We ran r2SCAN meta-GGA on AgAuC2N2S2 (Cc) and found that its m_h* (harmonic average over directions) is 1.150 m₀ and its energy relative to the composition-weighted average of AgCNS and AuCNS in their C2/c forms is 2.236 meV atom⁻¹.
We ran PBEsol+D3(BJ) on Mg4CuZn (I422) (remark: doubtful) and found that its mean density of states in a window of roughly ±0.2 eV centred on E_F is 0.314 states/eV per atom.
When sodium azide(11-20) surface (R-3m) (10.9 Å thin film) is calculated with HSE06 hybrid DFT, the valence band maximum below the vacuum level is 6.15 eV.
When Ca substituting for Y in YCuO3 (Pnma) (1 out of 8) is calculated with r²SCAN+D3(BJ)-ATM (remark: doubtful: it includes the strain energy of another functional's geometry), the substitution energy E_sub is 3.86 eV.
When laurionite-type HPbOI(0 1 0) surface (4.2 Å thin film) is calculated with DFT (PBEsol), the γ_surf is 0.20 J m-2.
We ran DFT (PBEsol) on Na substituting for Hf in hexagonal hafnium diboride (1 out of 8) and found that its substitution energy E_sub is 4.88 eV.
When NbPt2SeS2Te3 (Cm) is calculated with PET-OMAD-S (machine-learned potential) (remark: doubtful: it includes the strain energy of another functional's geometry), the energy relative to the composition-weighted average of NbPt2Se3Te3 and NbPt2S3Te3 in their Cm forms is -6.800 meV atom⁻¹.
When Ge substituting for Sb in AuSnSb (F-43m) (1 out of 8) is calculated with HSE12s, the mean density of states in a window of roughly ±0.4 eV centred on E_F is 0.353 states/eV per atom.
We ran r²SCAN+rVV10 on Ca2AsH(1 0 0) surface (P4/nmm) (8.7 Å thin film) and found that its conduction band minimum below the vacuum level is 1.46 eV.
We ran r²SCAN+D3(BJ)-ATM on CuGa2PSeS (C222_1) and found that its CBM effective mass is 0.14 m₀.
We ran HISS on ScCuSe2(11-20) surface (P3m1) (15.5 Å thin film) and found that its valence band maximum below the vacuum level is 5.73 eV.
We ran DFT (PBEsol) on a neutral H interstitial in NiCu (R-3m) (periodic cell with 36 atoms) and found that its mean density of states in a window of roughly ±0.4 eV centred on E_F is 1.045 states/eV per atom, its spin polarization P close to the Fermi level is -33.29 %, its cell spin magnetic moment is 6.293 μ_B and its highest spin moment of any atom is 0.414 μ_B.